compound; symmetry; system; method; remark; result
hydroxylated monoclinic HfO2(-111), with 2.3 terminal OH and 2.3 bridging OH per nm²; -; "surface O atom (bonded to H and 2 Hf; 0.3 Å below the adsorbate-free surface's top heavy atom) beside the adsorbed product of the step O-H* + SiMe3(NMe2) → O-SiMe3* + HNMe2, coverage 0.76 per nm²"; r2SCAN on r2SCAN+rVV10 geometries; the product may have lower forms; "Bader charge of O (ground state) -1.32 e; Bader charge of O (with the core hole, counting its charge) -0.82 e"
unpassivated silicon (100) in the p(2×2) tilted-dimer structure; -; "O atom (bonded to C; 4.3 Å above the adsorbate-free surface's top heavy atom; one of 3 alike) of intact adsorbed W(CO)6, at a coverage of 0.85/nm²"; r2SCAN on r2SCAN+rVV10 geometries; "at best metastable, as a reacted form is lower; less sure, as electrons probably drifted into a level that the hole pulls down"; "Bader charge of O (with the core hole, counting its charge) -0.68 e; adsorbate's gain of Bader electrons with the core hole (which overstates the charge transfer) 0.24"
monoclinic ZrO2; P21/c; Zr vacancy (V(Zr)), defect charge of -4; r2SCAN; -; "Bader charge of O (mean over 2 atoms 2.2 Å from the defect's centre) -1.20 e; Bader charge of O (mean over 2 atoms 2.4 Å from the defect's centre) -1.25 e; Bader charge of O (mean over 3 atoms 2.5 Å from the defect's centre) -1.29 e; Bader charge of Zr (one atom 3.2 Å from the defect's centre) 2.62 e; Bader charge of Zr (mean over 2 atoms 3.3 Å from the defect's centre) 2.64 e; Bader charge of Zr (mean over 3 atoms 3.4 Å from the defect's centre) 2.64 e"
m-HfO2(010) between two W(110) contacts (5.6 extra O/nm²); -; "O atom (bonded to 3 Hf at 2.04 to 2.12 Å; 2.8 Å from the defect's centre; 4.5 Å into the monoclinic HfO2(010) from the electrode's outer plane) at Cl on O's site (2.1 Å into the monoclinic HfO2(010) from the electrode's outer plane) in a stack"; r2SCAN; "one small model of the interface; includes a wider rearrangement of the stack; atoms move off their sites"; "Bader charge of O (ground state) -1.32 e; gain of electrons on the atom with a core hole (in the bands within about 1 eV of the Fermi level) 0.00"
bare (0001) surface of α-Al2O3; -; "surface O atom (bonded to 2 Al, and to Si of the adsorbate; 0.2 Å above the adsorbate-free surface's top heavy atom) beside reacted Si2H6 (split into H5Si2 (on O) and H (on Al)), at a coverage of 0.73/nm²"; r2SCAN on r2SCAN+rVV10 geometries; other products may be lower; "Bader charge of O (ground state) -1.68 e; Bader charge of O (with the core hole, counting its charge) -0.98 e"
(101)-oriented α-cristobalite SiO2 with a single-silanol surface concentration of 4.9 × 10¹⁴ cm⁻²; -; "surface O atom (bonded to H and Si, and to Hf of the adsorbate; level with the adsorbate-free surface's top heavy atom) beside the adsorbed product of the step O-Hf(OMe)3* + H2O → O-Hf(OH)(OMe)2* + MeOH (earlier: Hf(OMe)4 monomer binds at O-H and loses OMe as MeOH), at a coverage of 0.61/nm²"; r2SCAN on r2SCAN+rVV10 geometries; the product may have lower forms; "Bader charge of O (ground state) -1.44 e; Bader charge of O (with the core hole, counting its charge) -1.02 e"
clean MgO(100); -; "O atom (bonded to Mo, and to Mg of the surface; O-Mo 1.72 Å, O-surface Mg 2.13 Å) of intact adsorbed MoO2Cl2, at a coverage of 0.71/nm²"; r2SCAN on r2SCAN+rVV10 geometries; a bond of the surface opens; Bader charge of O (ground state) -0.93 e
amorphous Si2N2O with 1.7 NH2, 3.4 OH and 3.4 NH per nm²; -; "O atom (in C5HF6O2, which has no bond to the surface; bonded to C; accepting an H bond from O; one of 2 alike) of reacted hexafluoroacetylacetone (enol) (split into C5HF6O2 (with no bond to the surface) and H (on N)), at a coverage of 0.85/nm²"; r2SCAN on r2SCAN+rVV10 geometries; "one small patch, and a learned potential made the glass; the surface is metastable, as it has a lower form; other products may be lower"; "Bader charge of O (ground state) -1.20 e; Bader charge of O (with the core hole, counting its charge) -0.72 e; adsorbate's gain of Bader electrons with the core hole (which overstates the charge transfer) 0.09; range of the initial-state O 1s shifts over the like atoms (highest less lowest) 0.16 eV"
HfZrO4; Pc; vacancy–vacancy complex (V(Zr)–V(O)), polar orthorhombic phase, Hf and Zr in alternate (001) planes, charge -2, on the O site with 2 Zr at 2.04 to 2.16 Å and 1 Hf at 2.13 Å, atom: O with 2 Hf at 2.06 to 2.08 Å and 1 Zr at 2.12 Å, 2.3 Å from the defect; r2SCAN; -; "Bader charge of O (ground state) -1.26 e; change in the Bader charge of O (from the perfect crystal) 0.08 e"
CoAl; Pm-3m; O diffusing interstitially, rate-limiting transition state for 3D diffusion, O with 2 Al and 4 Co neighbors; r2SCAN; run without spin, though r2SCAN would give the crystal moments; "Bader charge of O -1.52 e; Bader volume of O 8.9 Å³"
uncovered (110) face of tungsten; -; "O atom (bonded to 3 W of the surface; one of 4 alike) of reacted RuO4 (split into Ru (on W) and 4 × O (on W)), at a coverage of 0.88/nm²"; r2SCAN on r2SCAN+rVV10 geometries; other products may be lower; "Bader charge of O (ground state) -1.15 e; Bader charge of O (with the core hole, counting its charge) -0.78 e; adsorbate's gain of Bader electrons with the core hole (which overstates the charge transfer) 0.67; range of the initial-state O 1s shifts over the like atoms (highest less lowest) 0.06 eV"
Mo(110), with half a layer of O in threefold hollows (2×1); -; "surface O atom (bonded to 3 Mo, and to Si of the adsorbate; 0.3 Å above the adsorbate-free surface's top heavy atom) beside reacted SiH3(NMe2) (split into C2H8NSi (on Mo and O) and H (on Mo)), coverage 0.89 per nm²"; r2SCAN on r2SCAN+rVV10 geometries; other products may be lower; "Bader charge of O (ground state) -1.44 e; Bader charge of O (with the core hole, counting its charge) -0.92 e"
(2×2)-O_hcp/Ru(0001) at θ_O = 0.25; -; O atom (bonded to C, and to 2 Ru of the surface) of intact adsorbed butanal, at a coverage of 0.99/nm²; r2SCAN on r2SCAN+rVV10 geometries; -; "Bader charge of O (ground state) -1.00 e; Bader charge of O (with the core hole, counting its charge) -0.69 e; adsorbate's gain of Bader electrons with the core hole (which overstates the charge transfer) 0.74"
unfunctionalized (0001) face of hexagonal La2O3; -; "surface O atom (bonded to 4 La; 0.7 Å below the adsorbate-free surface's top heavy atom) beside reacted MeOH (split into CH3O (on La) and H (on La and O)), at a coverage of 0.83/nm²"; r2SCAN on r2SCAN+rVV10 geometries; "other products may be lower; a little less sure, as it converged slowly"; Bader charge of O (with the core hole, counting its charge) -0.84 e
clean (0001) surface of β-Si3N4; -; O atom (bonded to 2 Si of the surface) of adsorbed atomic O, at a coverage of 0.67/nm²; r2SCAN on r2SCAN+rVV10 geometries; "the surface is metastable, as it has a lower form; a bond of the surface opens"; "Bader charge of O (ground state) -1.61 e; Bader charge of O (with the core hole, counting its charge) -0.92 e; adsorbate's gain of Bader electrons with the core hole (which overstates the charge transfer) 0.31"
(100) surface of Si0.5Ge0.5 with each dimer capped by OH at silicon and H at germanium, the groups alternating sides along the row; -; "O atom (in C5H8O2; bonded to H and C; donating an H bond to O) of reacted acetylacetone (enol) (inserted into a surface Ge-Si bond), at a coverage of 0.82/nm²"; r2SCAN on r2SCAN+rVV10 geometries; "one random arrangement of the alloy; other products may be lower"; "Bader charge of O (ground state) -1.24 e; Bader charge of O (with the core hole, counting its charge) -0.74 e; adsorbate's gain of Bader electrons with the core hole (which overstates the charge transfer) 0.22"
bare NiSi(010), in the setting Pnma, whose b is the shortest axis; -; "O atom (in C5CrO5; bonded to C; one of 4 alike) of reacted Cr(CO)6 (split into C5CrO5 (on Ni and Si) and CO (on Ni)), coverage 0.89 per nm²"; r2SCAN on r2SCAN+rVV10 geometries; "the thin slab distorts; the surface is metastable, as it has a lower form; other products may be lower"; "Bader charge of O (ground state) -1.16 e; Bader charge of O (with the core hole, counting its charge) -0.73 e; adsorbate's gain of Bader electrons with the core hole (which overstates the charge transfer) 0.81; range of the initial-state O 1s shifts over the like atoms (highest less lowest) 0.56 eV"
hydroxylated rutile SnO2(110), with 4.7 terminal OH and 4.7 bridging OH per nm²; -; "surface O atom (bonded to Sn, and to Si of the adsorbate; accepting an H bond from O; level with the adsorbate-free surface's top heavy atom) beside the adsorbed product of the step O-H* + SiMe3(NMe2) → O-SiMe3* + HNMe2, coverage 0.78 per nm²"; r2SCAN on r2SCAN+rVV10 geometries; the product may have lower forms; "Bader charge of O (ground state) -1.48 e; Bader charge of O (with the core hole, counting its charge) -0.87 e"
bixbyite In2O3; -; C–C complex (C(O)–C(O)), defect charge of +2; r2SCAN; -; "Bader charge of O (mean over 2 atoms 3.6 Å from the defect's centre) -1.27 e; Bader charge of In (mean over 2 atoms 3.8 Å from the defect's centre) 1.89 e; Bader charge of O (mean over 2 atoms 3.9 Å from the defect's centre) -1.27 e"
InGaZnO4; P2/m; O–Sn complex (O(i)–Sn(In)), row-ordered Ga/Zn, charge state +1, at the In site coordinated by 6 O (2.15–2.21 Å) and the O site coordinated by 1 Ga (1.94 Å) and 3 In (2.21–2.23 Å); r2SCAN; -; "Bader charge of O (one atom 1.0 Å from the defect's centre) -0.71 e; Bader charge of O (one atom 1.5 Å from the defect's centre) -0.68 e; Bader charge of O (one atom 2.1 Å from the defect's centre) -1.28 e; Bader charge of O (one atom 2.3 Å from the defect's centre) -1.30 e; Bader charge of In (one atom 2.6 Å from the defect's centre) 1.95 e; Bader charge of O (mean over 2 atoms 2.7 Å from the defect's centre) -1.29 e"
zincite (ZnO); -; Sn–Mg complex (Sn(Zn)–Mg(Zn)), charge +2, atom: O with 1 Sn at 1.98 Å, 1 Mg at 2.03 Å and 2 Zn at 2.08 to 2.09 Å, 2.0 Å from the defect; r2SCAN; -; "Bader charge of O (ground state) -1.32 e; change in the Bader charge of O (from the perfect crystal) -0.05 e"
uncovered (111) face of copper; -; "O atom (in O3Ru; bonded to Ru) of the adsorbed product of the step RuO4 → RuO3* + O*, at a coverage of 1.14/nm²"; r2SCAN on r2SCAN+rVV10 geometries; the product may have lower forms; "Bader charge of O (ground state) -0.60 e; Bader charge of O (with the core hole, counting its charge) -0.51 e; adsorbate's gain of Bader electrons with the core hole (which overstates the charge transfer) 0.98"
tetragonal SrTiO3; -; Ti vacancy (V(Ti)), charge -4, atom: O with 1 Ti at 1.78 Å and 4 Sr at 2.58 to 2.66 Å, 2.1 Å from the defect; r2SCAN; -; "Bader charge of O (ground state) -1.22 e; change in the Bader charge of O (from the perfect crystal) 0.09 e"